{"compound": "LaPdBi", "space_group": "P63mc", "method": "r2SCAN meta-GGA", "Fermi-level density of states normalized to its average on the emptier side": 0.13, "average electronic DOS on the emptier side of E_F [per eV per atom]": 0.56}
{"compound": "barium copper arsenide (BaCu4As2)", "space_group": "No. 166", "method": "r2SCAN meta-GGA", "Fermi-level density of states normalized to its average on the emptier side": 1.14, "average electronic DOS on the emptier side of E_F [per eV per atom]": 0.19}
{"compound": "1T'-tantalum ditelluride", "method": "r2SCAN meta-GGA", "Fermi-level density of states normalized to its average on the emptier side": 1.00, "average electronic DOS on the emptier side of E_F [per eV per atom]": 0.42}
{"compound": "lanthanum rhodium telluride (LaRhTe)", "space_group": "No. 160", "method": "r2SCAN meta-GGA", "Fermi-level density of states normalized to its average on the emptier side": 0.25, "average electronic DOS on the emptier side of E_F [per eV per atom]": 0.53}
{"compound": "AgTaTe3", "space_group": "Cmcm", "method": "r2SCAN meta-GGA", "Fermi-level density of states normalized to its average on the emptier side": 0.24, "average electronic DOS on the emptier side of E_F [per eV per atom]": 0.38}
{"compound": "rubidium tantalum telluride (RbTaTe3)", "space_group": "No. 194", "method": "r2SCAN meta-GGA", "Fermi-level density of states normalized to its average on the emptier side": 0.57, "average electronic DOS on the emptier side of E_F [per eV per atom]": 0.59}
{"compound": "mercury palladium telluride (HgPd2Te3)", "space_group": "No. 164", "method": "r2SCAN meta-GGA", "Fermi-level density of states normalized to its average on the emptier side": 0.56, "average electronic DOS on the emptier side of E_F [per eV per atom]": 0.42}
{"compound": "lanthanum palladium bismuth antimonide (La2Pd2BiSb)", "space_group": "No. 156", "method": "r2SCAN meta-GGA", "Fermi-level density of states normalized to its average on the emptier side": 0.20, "average electronic DOS on the emptier side of E_F [per eV per atom]": 0.42}
{"compound": "tantalum tetratelluride (TaTe4)", "space_group": "No. 124", "method": "r2SCAN meta-GGA", "Fermi-level density of states normalized to its average on the emptier side": 0.77, "average electronic DOS on the emptier side of E_F [per eV per atom]": 0.36}